When an intermediate complex in the ligand exchange TaHBr4 + BH3 → TaH2Br3 + BH2Br in the gas phase (singlet spin state, old bonds retained alongside the new) is calculated with ωB97X-D3(BJ), the B–Br separation for the bond created by the reaction is 2.04 Å and the boron-bromine bond order from Mayer analysis for the bond that the reaction forms is 0.90.
We ran ωB97X-D3(BJ) on the precursor complex for the gas-phase RuF5 + SiCl2 → Ru(SiCl2F)F4 insertion (S = 3/2) and found that its entropy with respect to the infinitely separated reactants (298 K, 1 bar) is -167.4 J/(mol K), its ruthenium–chlorine interatomic distance for the additional bond joining the reactants is 2.32 Å, its Mayer bond index of the additional Ru–Cl bond joining the two reactants is 0.82, its net Hirshfeld charge on the first reactant moiety is -0.08 e and its net unpaired spin population on the atoms from the first reactant is 2.90.
We ran CCSD(T)//ωB97X-D3(BJ) on the gas-phase dissociation SiCl3(OSiMe3) → SiCl2(OSiMe3) + Cl (remark: not checked against measurements) and found that its bond dissociation energy D_0 is 4.84 eV.
When a Ga atom (bonded to 4 O; 2.41 Å from the defect) at interstitial H (charge -1; as H on metal; nearest metals Ga at 1.5 Å, Ga at 2.4 Å, Ga at 3.1 Å, Ga at 3.2 Å and Ga at 3.3 Å) in amorphous-phase Ga2O3 is calculated with r2SCAN (remark: not checked against measurements; a learned potential made the glass; usually not the lowest form at this charge; without the cell's charged background, about 0.2 eV higher per unit of positive charge; with the core hole its sign may differ), the initial-state ΔBE(Ga 1s) vs. the Ga mean in the defect-free film is -0.20 eV and the defect-induced initial-state shift in the Ga 1s binding energy of the same atom is -0.58 eV.
We ran r2SCAN+rVV10 on vacancy-compensated Y-doped Hf0.25Zr0.75O2 in the antipolar Pbca structure, 6.25% Y on cation sites, 1.56% V_O on O sites (unstressed, disorder represented by a single Zr23Hf7Y2O63 quasirandom cell) and found that its effective coordination number of Y is 6.4, its mean bond distance of Y to its bonded neighbours is 2.257 Å, its effective coordination number of Zr is 6.7, its mean bond distance of Zr to its bonded neighbours is 2.148 Å, its effective coordination number of Hf is 6.7 and its mean bond distance of Hf to its bonded neighbours is 2.130 Å.
We ran r2SCAN+rVV10 on the band of the torsion of CH3 bonded to N (mixed with the skeletal bend at Hf bonded to three N and two O; skeletal bend at N bonded to two C and Hf; one mode per cell) at the reacting site after the step O-H* + HfCp(NMe2)3 → O-Hf(NMe2)3* + CpH on Q³ α-cristobalite SiO2(101) surface (4.9 SiOH nm⁻²) (simulation cell of 1.6 nm²) (remark: such values missed their lab check in r2SCAN+rVV10; the product may have lower forms; less sure, as it couples to atoms that were held) and found that its band position (harmonic approximation) is 301 cm⁻¹ and its harmonic vibrational frequency upon H-to-D isotopic substitution is 254 cm⁻¹.
When an O atom (bonded to 2 In and 1 Ga; 2.51 Å from the defect) at an O vacancy (charge +2; the missing O was bonded to 3 In and 1 Ga; nearest metals In at 2.4 Å, In at 2.4 Å, In at 2.5 Å, Ga at 2.6 Å and Ga at 2.6 Å) in amorphous multicomponent oxide with In, Ga and Zn cations in a mole ratio of 2:3:1 is calculated with HSE06 on r2SCAN geometries (remark: such values missed their lab check; a learned potential made the glass; includes a lasting rearrangement of the glass), the C_Q(¹⁷O) is 5.22 MHz.
We ran PBEsol on HSE06 geometries on a pair made of Ge-site Y and the H interstitial in hexagonal GeO2 (charge +1, spin 1/2, about C1 symmetry, nucleus: Y with 7 O at 2.01 to 3.03 Å, part of the defect, 3.03 Å from the atom with the most spin) (remark: a lower, rearranged state exists; the isotropic part lacks core polarization) and found that its isotropic hyperfine constant a of yttrium-89 is 1.68 MHz and its Y-89 axial HFCC b (A∥ = a_iso + 2b) is -0.04 MHz.
We ran r2SCAN on He migration by the interstitial mechanism in Ti5Si3 (space group P63/mcm) (at the highest saddle for diffusion in three dimensions, He next to 1 Ti and 2 Si) (remark: rough, from a coarse k-mesh) and found that its Ω_rel is 8.1 Å³.
We ran r2SCAN on an O atom (bonded to 2 In and 1 Ga; 3.24 Å from the defect) (the lower in shift of 2 such) at an O vacancy (charge +2; the missing O was bonded to 1 In and 2 Ga; nearest metals In at 2.4 Å, Ga at 2.9 Å, In at 3.3 Å, Ga at 3.4 Å and Ga at 3.5 Å) in a-InGaO (In:Ga = 1:1) (remark: not checked against measurements; a learned potential made the glass; includes a lasting rearrangement of the glass; without the cell's charged background, about 0.2 eV higher per unit of positive charge; with the core hole its sign may differ) and found that its initial-state ΔBE(O 1s) vs. the O mean in the defect-free film is 0.10 eV and its defect-induced initial-state shift in the O 1s binding energy of the same atom is 0.23 eV.
We ran PBE0-D4//rev-vdW-DF2 on solid Ni(thd)2(tmeda) (molecular crystal, sp. gr. P21/c, Z(primitive) = 4) (remark: the same calculation in rev-vdW-DF2 missed its lab check on differences between like compounds) and found that its static-lattice sublimation energy is 113.7 kJ mol⁻¹, its ΔH_sub(298 K) estimated as ΔE_static − 2RT is 108.8 kJ mol⁻¹ and its D4 vdW part of the vibrationless sublimation energy is 139.2 kJ mol⁻¹.
When an O vacancy near the interface of amorphous La2O3 on amorphous SiO2 (2.9 Å into the amorphous La2O3 from interface 2, at a site bonded to 4 La) is calculated with HSE06 (remark: one site in one model; the glass itself may hold the carrier; includes a wider rearrangement of the stack; the carrier is trapped on other atoms nearby; not converged with the cell's size; this method missed its lab check), the (+1/0) charge transition level above the VBM of amorphous La2O3 is 4.35 eV, the (+1/0) charge transition level below the CBM of amorphous La2O3 is 0.38 eV, the (+1/0) charge transition level above the VBM of amorphous SiO2 is 6.46 eV and the (+1/0) charge transition level below the CBM of amorphous SiO2 is 1.01 eV.
When Sb substituting for Si at the coincidence interface of Pnma NiSi(010) with Ta-terminated WC-type TaN(0001) (substituting on the most open Si site, one solute atom per 1.42 nm², matched at 5:19 surface cells, rotated by 7.4°, TaN strained by 3.5% and -3%) is calculated with r2SCAN (remark: not checked against measurements; an idealized interface, with no sites tried inside the TaN), the solute binding energy relative to a substitutional site in bulk NiSi, negative if bound is -0.36 eV.
When one impact of a neutral 5 eV H atom on slab of Si0.5Ge0.5(100)-(2×1) with one Cl at each end of every surface dimer (normal-incidence trajectory, lateral offset 0.53 Å from Cl (2.0 Å above top) and 1.22 Å from Ge (at top), T = 0 K, depths from the top host atom (positive into the slab)) is calculated with r2SCAN molecular dynamics (remark: one trajectory, not a mean), the potential energy gain after 0.3 fs is -0.02 eV, the potential energy gain after 2.3 fs is 0.00 eV, the potential energy gain after 4.4 fs is 0.08 eV, the potential energy gain after 6.4 fs is 0.89 eV, the potential energy gain after 7.5 fs is 3.41 eV and the potential energy gain after 9.3 fs is 0.37 eV.
We ran HSE06-D3(BJ)//r2SCAN+rVV10 on the etch step (*N)(*O)2Si(NH2) + HF(g) + H2O(g) → (*N)(*O)2SiF + H2O(g) + NH3(g) (HF replacing NH2, with H2O as the proton's relay) on amorphous Si2N2O with 1.7 NH2, 3.4 OH and 3.4 NH per nm² (at the Si that starts bonded to O at 1.63, O at 1.64, N at 1.71 and N at 1.72 Å, whose 1.71 Å bond breaks, 1.18 nm² cell) (remark: not checked against measurements; one patch of a glass that a learned potential made; one site of one small amorphous model; the surface is metastable, as it has a lower form) and found that its total adsorption energy of the two co-adsorbed reactants (negative for exothermic adsorption) is -1.58 eV.
We ran RPBE//rev-vdW-DF2 on Mo(NH3)P(PF3)2* → Mo(NH3)P(PF3)* + PF3* on the Mo/N-terminated β-Mo2N(001) surface (remark: this method puts whole depositions too far uphill) and found that its reaction energy at infinite separation of the adsorbed species is 0.35 eV.
We ran a mean-field microkinetic model on optB88-vdW//rev-vdW-DF2 (worse than guessing on published processes) on a thermal ALD recipe for Ru on Ru(10-11) that doses (η4-buta-1,3-diene)(η6-ethylbenzene)ruthenium(0), O2 and H2 in that order (doses: 10 Pa for 2 s then 100 Pa for 10 s then 100 Pa for 10 s, with 5 s purges, PhEt: ethylbenzene) (remark: this model missed its lab check; the precursor already loosens a ligand as it lands; the model has no sink for the precursor's carbon, so any that stays limits growth; no sign that the precursor is stable; saturation is unsure, as dense layers rebuild the surface) and found that its atomic layer deposition window, upper temperature (scanned 50–400 °C) is 400 °C.
When the initially clean α-Al2O3(1-102) surface after adsorption of 6.6 HBr molecules per nm² (cell area 1.22 nm²) is calculated with r2SCAN+rVV10 (remark: a rebuilt layer, which a real surface needn't reach; from a provisional projection), the H-O ICOHP (avg.), added H attached to 1 O is -8.66 eV and the ICOBI bond index of the H–O bonds, averaged over added H with O coordination number 1 is 0.71.
We ran HSE06 on r2SCAN geometries on bulk BAs (F-43m) in which 1.56% of the boron sites are occupied by silicon (impurity density 5.7×10²⁰ cm⁻³) (regularly spaced neutral dopants, constrained to the pristine r2SCAN cell, no SO coupling) (remark: not checked against measurements) and found that its E_F − E_C (undoped host with the same number of electrons in jellium) is 0.206 eV.
We ran r2SCAN ΔSCF on r2SCAN+rVV10 geometries on a Cl atom (bonded to 3 Cu of the surface) of the adsorbed product of the step WCl5 → WCl4* + Cl* on clean (111) surface of copper (coverage = 1.14/nm2) (remark: its lab check passed, but had no case like this; may be in another magnetic state; the product may have lower forms) and found that its BE(Cl 2p3/2) relative to the Fermi edge with single-line experimental calibration is 197.94 eV.
When N-doped Pca2₁ ZrO2 with N substituting on 3.12% of the anion sublattice and compensating O vacancies on 1.56% of O sites (clamping: polar-phase (001) plane at -2% biaxial strain, orientation: lowest in energy for this phase, cell: Zr32O61N2) is calculated with HSE06 on r2SCAN+rVV10 geometries (remark: not checked against measurements), the energy of the highest filled state with respect to the polar Pca2_1 film's, with the anions as the alignment reference is -0.02 eV and the CBO with respect to the polar Pca21 film, aligned at the anions is -0.05 eV.
When Zn-site Cu in wurtzite ZnO (space group P63mc) (μ_tot(q = +1) = 2 μB, μ_tot(q = 0) = 1 μB) is calculated with HSE06 (remark: such values missed their lab check), the 1D effective phonon energy ħΩ, charge +1, +1/0 CCD is 35 meV, the reorganisation energy λ for q = 0, starting at the q = +1 equilibrium geometry is 0.72 eV, the Huang-Rhys parameter for charge state 0, from the relaxed geometry of charge state +1 is 17 and the 1D effective phonon energy ħΩ, charge 0, +1/0 CCD is 37 meV.
When the reaction Si-H + H2S → Si-SH + H2 of one molecule with one Si-H bond in hydrogenated amorphous silicon-carbon alloy (a-SiC:H) with 42 at.% H (model composition Si40C44H60) (at one 1.49 Å bond picked for a low transition state, with the attacked Si bonded to 1 H and 3 C, and the leaving H to 1 Si, before the molecule comes) is calculated with r2SCAN+rVV10 (remark: the glass is a bond-switching model), the Bader effective charge of the Si being attacked is 2.72 e and the Bader effective charge of the departing H atom is -0.67 e.
When an O atom (bonded to 4 Zn; to 5 Zn without the defect; 2.79 Å from the defect) at an O vacancy (charge +2; the missing O was bonded to 1 Ga and 3 Zn; nearest metals Zn at 2.0 Å, Zn at 2.1 Å, Zn at 2.1 Å, Ga at 2.5 Å and Zn at 3.2 Å) in amorphous multicomponent oxide with In, Ga and Zn cations in a mole ratio of 1:3:6 is calculated with HSE06 on r2SCAN geometries (remark: such values missed their lab check; a learned potential made the glass), the C_Q(¹⁷O) is 3.37 MHz.
When gaseous GaMe(NMe2)2 (name: bis(dimethylamido)(methyl)gallium) is calculated with binary-encounter-Bethe (BEB) theory on G0W0 levels//ωB97X-D3(BJ) (remark: not checked against measurements), the electron energy at the ionization cross section maximum is 74 eV.
We ran HSE06 on Te-site H in monoclinic As2Te3 (Wyckoff position 4i, 3-fold coordinated by As, average bond length 2.80 Å) (remark: a lower state may be missing; spin-orbit coupling matters here, and is left out; a charge may not be stable; this method missed its lab check) and found that its E_CBM - E(−/+) is 0.08 eV.
When a Si dangling bond (backed by three Si, a centre of the Pb family) near the interface of SiO2 layer on Si0.75Ge0.25(110) strained to match silicon in-plane (0.7 Å into the Si0.75Ge0.25 from interface 2, total charge 0, reaction: Si-H + H2O → Si-OH + H2) is calculated with HISS (remark: one path at one site in one model; the bonds that change differ from those named; the products have a lower arrangement; not checked against measurements), the product-state energy referenced to the isolated neutral passivated defect and gaseous H2O is 0.88 eV.
We ran HSE06 on Ti-site P in tetragonal TiPbO3 (space group P4mm) (remark: a charge may not be stable; this method missed its lab check) and found that its lowest stable charge state is -1 e.
When an O atom (bonded to 4 In; to 3 In without the defect; 3.37 Å from the defect) at interstitial H (charge -1; as a hydroxyl; nearest metals In at 2.5 Å, In at 2.7 Å, In at 2.8 Å, In at 3.2 Å and In at 3.3 Å) in amorphous multicomponent oxide with In, Ga and Zn cations in a mole ratio of 4:1:1 is calculated with r2SCAN (remark: such values missed their lab check; a learned potential made the glass; metals trap two of the electrons, and in HSE06 such forms are almost never as stable as charge +1; includes a lasting rearrangement of the glass; the sign means little, as η is near 1), the C_Q(¹⁷O) is 2.22 MHz and the EFG tensor asymmetry is 0.95.
We ran PBEsol on the step along [1-10] on the (110) surface of MoSi2 (C11b structure, unreconstructed, one layer high, from the vicinal (3 3 -2) surface with terraces 11.7 Å wide, third lowest-energy edge termination in PBEsol at midway chemical potentials, whose least coordinated atom is Mo with 5 neighbours, with 1 fewer Si atom per period than the crystal and its terraces would have, for the Si atom with 7 neighbours within 3.13 Å) and found that its outward relaxation perpendicular to the vicinal surface relative to the bulk-terminated position is -0.07 Å and its average bond length change relative to bulk is -1.1 %.
We ran r2SCAN on diffusion of the interstitial N along the coincidence interface of Al3Sc(111) with N-terminated WC-type TaN(0001) (periodic interface cell with 1:4 surface cells, 0° between the lattices, TaN strain -1.6% × -1.6%) (remark: this method missed its lab check; an idealized interface) and found that its segregation energy relative to the same defect in bulk Al3Sc (negative = favourable) is -0.34 eV.
When P diffusing interstitially in RhSi (space group Pnma) (resting state: P_Si + kicked-out Si) is calculated with r2SCAN (remark: not checked against measurements; the lowest interstitial has a host atom off its site, which may take a high barrier to reach; in the undisturbed crystal it would dissolve less, bind to vacancies more strongly and perhaps move faster; one hop wasn't confirmed by a DFT saddle, so a barrier may be higher; reaching this path from the most stable site may cost more), the classical energy barrier to three-dimensional migration (no ZPE) is 1.34 eV and the activation barrier for 3D migration including zero-point vibrational energy is 1.34 eV.